Calculated properties

- Ti-Ru-Pt-Al compound TiRu2Pt2Al3 (#99): DFT (PBEsol) lowest q = 0 optical phonon frequency ν_opt (minus sign if imaginary) 72.44 1/cm
- InGa3PSb3 (P1), (010) surface, 8.5 Å film: DFT (PBEsol) ionisation energy 4.71 eV